Simulation summary

compound, space group, case, theory, remark, segregation energy per Ni atom from the bulk to the relaxed fracture surface (negative for an embrittler) [eV], relative shift of the relaxed separation work from the pure-crystal value [%], relaxed W_sep (total for the two surfaces) [J/m2]
CoSi2, Fm-3m, "cleavage fracture on a (111) plane decorated with Ni_Co substitutional defects, fluorite-type structure, 2.05 Ni per nm² (1 per 4 primitive surface cells), charge-neutral cell, cleaved between atomic planes 1.53 Å apart, Si-terminated on both sides", r2SCAN+rVV10 on r2SCAN geometries, not checked against measurements, -0.11, -0.9, 3.81